- Co3Si2O5(OH)4 [P31m]: r2SCAN+U+rVV10 shifted to the HSE06 gap lowest photon energy with direct absorption coefficient α_dir ≥ 1 μm⁻¹ 4.43 eV, computed excess of the optical onset over the energy gap 0.38 eV, lowest photon energy with direct absorption coefficient α_dir ≥ 10 μm⁻¹ 6.10 eV, optical absorption coefficient for vertical transitions at a wavelength of 589 nm 0.00 per μm, η_max of an ideal 0.5 μm thick solar cell (direct transitions only) 0.0 %
- Ca2LaTaO6 [R-3]: r2SCAN shifted to the HSE06 gap lowest photon energy with direct absorption coefficient α_dir ≥ 1 μm⁻¹ 5.68 eV, computed excess of the optical onset over the energy gap 0.33 eV, lowest photon energy with direct absorption coefficient α_dir ≥ 10 μm⁻¹ 5.90 eV, optical absorption coefficient for vertical transitions at a wavelength of 589 nm 0.00 per μm, η_max of an ideal 0.5 μm thick solar cell (direct transitions only) 0.0 %
- TbHP4O12 [P21/c]: r2SCAN shifted to the HSE06 gap (remark: 4f levels left out) lowest photon energy with direct absorption coefficient α_dir ≥ 1 μm⁻¹ 8.41 eV, computed excess of the optical onset over the energy gap 0.70 eV, lowest photon energy with direct absorption coefficient α_dir ≥ 10 μm⁻¹ 8.94 eV, optical absorption coefficient for vertical transitions at a wavelength of 589 nm 0.00 per μm, η_max of an ideal 0.5 μm thick solar cell (direct transitions only) 0.0 %
- CsCd3Br7 [C2/m]: r2SCAN+rVV10 shifted to the HSE06 gap lowest photon energy with direct absorption coefficient α_dir ≥ 1 μm⁻¹ 3.26 eV, computed excess of the optical onset over the energy gap 0.24 eV, lowest photon energy with direct absorption coefficient α_dir ≥ 10 μm⁻¹ 4.13 eV, optical absorption coefficient for vertical transitions at a wavelength of 589 nm 0.00 per μm, η_max of an ideal 0.5 μm thick solar cell (direct transitions only) 2.5 %
- NaBa4Ga2B8O18Br3 [P42nm]: r2SCAN shifted to the HSE06 gap lowest photon energy with direct absorption coefficient α_dir ≥ 1 μm⁻¹ 6.10 eV, computed excess of the optical onset over the energy gap 1.27 eV, lowest photon energy with direct absorption coefficient α_dir ≥ 10 μm⁻¹ 6.90 eV, optical absorption coefficient for vertical transitions at a wavelength of 589 nm 0.00 per μm, η_max of an ideal 0.5 μm thick solar cell (direct transitions only) 0.0 %
- Ba6Gd2W3O18 [R-3m]: r2SCAN shifted to the HSE06 gap lowest photon energy with direct absorption coefficient α_dir ≥ 1 μm⁻¹ 4.17 eV, computed excess of the optical onset over the energy gap 0.08 eV, lowest photon energy with direct absorption coefficient α_dir ≥ 10 μm⁻¹ 4.93 eV, optical absorption coefficient for vertical transitions at a wavelength of 589 nm 0.00 per μm, η_max of an ideal 0.5 μm thick solar cell (direct transitions only) 0.0 %
- C8H9ClO2 [Pnma]: r2SCAN+rVV10 shifted to the HSE06 gap lowest photon energy with direct absorption coefficient α_dir ≥ 1 μm⁻¹ 4.85 eV, computed excess of the optical onset over the energy gap 0.23 eV, lowest photon energy with direct absorption coefficient α_dir ≥ 10 μm⁻¹ 5.05 eV, optical absorption coefficient for vertical transitions at a wavelength of 589 nm 0.00 per μm, η_max of an ideal 0.5 μm thick solar cell (direct transitions only) 0.0 %
- CeScO3Cl [C2/m]: r2SCAN shifted to the HSE06 gap lowest photon energy with direct absorption coefficient α_dir ≥ 1 μm⁻¹ 3.58 eV, computed excess of the optical onset over the energy gap 0.02 eV, lowest photon energy with direct absorption coefficient α_dir ≥ 10 μm⁻¹ 3.74 eV, optical absorption coefficient for vertical transitions at a wavelength of 589 nm 0.00 per μm, η_max of an ideal 0.5 μm thick solar cell (direct transitions only) 0.9 %
- Na2SnGeO4 [Pmn21]: r2SCAN shifted to the HSE06 gap lowest photon energy with direct absorption coefficient α_dir ≥ 1 μm⁻¹ 3.90 eV, computed excess of the optical onset over the energy gap 0.07 eV, lowest photon energy with direct absorption coefficient α_dir ≥ 10 μm⁻¹ 4.09 eV, optical absorption coefficient for vertical transitions at a wavelength of 589 nm 0.00 per μm, η_max of an ideal 0.5 μm thick solar cell (direct transitions only) 0.1 %
- K3In2RhO6 [C2/m]: r2SCAN shifted to the HSE06 gap lowest photon energy with direct absorption coefficient α_dir ≥ 1 μm⁻¹ 3.77 eV, computed excess of the optical onset over the energy gap 0.44 eV, lowest photon energy with direct absorption coefficient α_dir ≥ 10 μm⁻¹ 5.38 eV, optical absorption coefficient for vertical transitions at a wavelength of 589 nm 0.00 per μm, η_max of an ideal 0.5 μm thick solar cell (direct transitions only) 0.4 %
- C7H9N [C2/c]: r2SCAN+rVV10 shifted to the HSE06 gap lowest photon energy with direct absorption coefficient α_dir ≥ 1 μm⁻¹ 4.94 eV, computed excess of the optical onset over the energy gap 0.22 eV, lowest photon energy with direct absorption coefficient α_dir ≥ 10 μm⁻¹ 5.00 eV, optical absorption coefficient for vertical transitions at a wavelength of 589 nm 0.00 per μm, η_max of an ideal 0.5 μm thick solar cell (direct transitions only) 0.0 %
- Ag2Co2GeO6 [C2/m]: r2SCAN+U shifted to the HSE06 gap lowest photon energy with direct absorption coefficient α_dir ≥ 1 μm⁻¹ 3.74 eV, computed excess of the optical onset over the energy gap 0.75 eV, lowest photon energy with direct absorption coefficient α_dir ≥ 10 μm⁻¹ 4.08 eV, optical absorption coefficient for vertical transitions at a wavelength of 589 nm 0.00 per μm, η_max of an ideal 0.5 μm thick solar cell (direct transitions only) 0.4 %
- TlSrYCl6 [P-31c]: r2SCAN+rVV10 shifted to the HSE06 gap lowest photon energy with direct absorption coefficient α_dir ≥ 1 μm⁻¹ 5.54 eV, computed excess of the optical onset over the energy gap 0.22 eV, lowest photon energy with direct absorption coefficient α_dir ≥ 10 μm⁻¹ 5.73 eV, optical absorption coefficient for vertical transitions at a wavelength of 589 nm 0.00 per μm, η_max of an ideal 0.5 μm thick solar cell (direct transitions only) 0.0 %
- RbMnPuBr6 [P-31c]: r2SCAN+U+rVV10 shifted to the HSE06 gap lowest photon energy with direct absorption coefficient α_dir ≥ 1 μm⁻¹ 5.41 eV, computed excess of the optical onset over the energy gap 2.01 eV, lowest photon energy with direct absorption coefficient α_dir ≥ 10 μm⁻¹ 5.84 eV, optical absorption coefficient for vertical transitions at a wavelength of 589 nm 0.00 per μm, η_max of an ideal 0.5 μm thick solar cell (direct transitions only) 0.2 %
- KYMgSe3 [Cmcm]: r2SCAN+rVV10 shifted to the HSE06 gap lowest photon energy with direct absorption coefficient α_dir ≥ 1 μm⁻¹ 3.43 eV, computed excess of the optical onset over the energy gap 0.15 eV, lowest photon energy with direct absorption coefficient α_dir ≥ 10 μm⁻¹ 3.81 eV, optical absorption coefficient for vertical transitions at a wavelength of 589 nm 0.00 per μm, η_max of an ideal 0.5 μm thick solar cell (direct transitions only) 1.5 %
- CuMg(SeO3)2 [C2/m]: r2SCAN shifted to the HSE06 gap lowest photon energy with direct absorption coefficient α_dir ≥ 1 μm⁻¹ 3.84 eV, computed excess of the optical onset over the energy gap 0.02 eV, lowest photon energy with direct absorption coefficient α_dir ≥ 10 μm⁻¹ 3.84 eV, optical absorption coefficient for vertical transitions at a wavelength of 589 nm 0.00 per μm, η_max of an ideal 0.5 μm thick solar cell (direct transitions only) 0.2 %
- cobalt(III) phosphate (CoPO4) [Pna21]: r2SCAN+U shifted to the HSE06 gap lowest photon energy with direct absorption coefficient α_dir ≥ 1 μm⁻¹ 3.07 eV, computed excess of the optical onset over the energy gap 0.00 eV, lowest photon energy with direct absorption coefficient α_dir ≥ 10 μm⁻¹ 3.12 eV, optical absorption coefficient for vertical transitions at a wavelength of 589 nm 0.00 per μm, η_max of an ideal 0.5 μm thick solar cell (direct transitions only) 3.8 %
- C16H24MnN6O10S4 [P-1]: r2SCAN+rVV10 shifted to the HSE06 gap lowest photon energy with direct absorption coefficient α_dir ≥ 1 μm⁻¹ 3.48 eV, computed excess of the optical onset over the energy gap 0.01 eV, lowest photon energy with direct absorption coefficient α_dir ≥ 10 μm⁻¹ 4.33 eV, optical absorption coefficient for vertical transitions at a wavelength of 589 nm 0.00 per μm, η_max of an ideal 0.5 μm thick solar cell (direct transitions only) 0.8 %
- CsSrAsS4 [P21/m]: r2SCAN+rVV10 shifted to the HSE06 gap lowest photon energy with direct absorption coefficient α_dir ≥ 1 μm⁻¹ 3.40 eV, computed excess of the optical onset over the energy gap 0.23 eV, lowest photon energy with direct absorption coefficient α_dir ≥ 10 μm⁻¹ 4.05 eV, optical absorption coefficient for vertical transitions at a wavelength of 589 nm 0.00 per μm, η_max of an ideal 0.5 μm thick solar cell (direct transitions only) 1.8 %
- BaPdMoO6 [P312]: r2SCAN shifted to the HSE06 gap lowest photon energy with direct absorption coefficient α_dir ≥ 1 μm⁻¹ 2.93 eV, computed excess of the optical onset over the energy gap 0.06 eV, lowest photon energy with direct absorption coefficient α_dir ≥ 10 μm⁻¹ 3.31 eV, optical absorption coefficient for vertical transitions at a wavelength of 589 nm 0.00 per μm, η_max of an ideal 0.5 μm thick solar cell (direct transitions only) 5.3 %
- C12H12Cu2O4S4 [P21/c]: r2SCAN+rVV10 shifted to the HSE06 gap lowest photon energy with direct absorption coefficient α_dir ≥ 1 μm⁻¹ 2.96 eV, computed excess of the optical onset over the energy gap 0.09 eV, lowest photon energy with direct absorption coefficient α_dir ≥ 10 μm⁻¹ 3.80 eV, optical absorption coefficient for vertical transitions at a wavelength of 589 nm 0.00 per μm, η_max of an ideal 0.5 μm thick solar cell (direct transitions only) 3.8 %
- C14H8Cl4N2OS [P-1]: r2SCAN+rVV10 shifted to the HSE06 gap lowest photon energy with direct absorption coefficient α_dir ≥ 1 μm⁻¹ 3.90 eV, computed excess of the optical onset over the energy gap 0.10 eV, lowest photon energy with direct absorption coefficient α_dir ≥ 10 μm⁻¹ 3.96 eV, optical absorption coefficient for vertical transitions at a wavelength of 589 nm 0.00 per μm, η_max of an ideal 0.5 μm thick solar cell (direct transitions only) 0.1 %
- CoGaBrCl4 [P-1]: r2SCAN+U+rVV10 shifted to the HSE06 gap lowest photon energy with direct absorption coefficient α_dir ≥ 1 μm⁻¹ 3.95 eV, computed excess of the optical onset over the energy gap 0.05 eV, lowest photon energy with direct absorption coefficient α_dir ≥ 10 μm⁻¹ 4.88 eV, optical absorption coefficient for vertical transitions at a wavelength of 589 nm 0.00 per μm, η_max of an ideal 0.5 μm thick solar cell (direct transitions only) 0.0 %
- LaNb(PO4)2(SO4) [Cc]: r2SCAN shifted to the HSE06 gap lowest photon energy with direct absorption coefficient α_dir ≥ 1 μm⁻¹ 4.26 eV, computed excess of the optical onset over the energy gap 0.24 eV, lowest photon energy with direct absorption coefficient α_dir ≥ 10 μm⁻¹ 4.45 eV, optical absorption coefficient for vertical transitions at a wavelength of 589 nm 0.00 per μm, η_max of an ideal 0.5 μm thick solar cell (direct transitions only) 0.0 %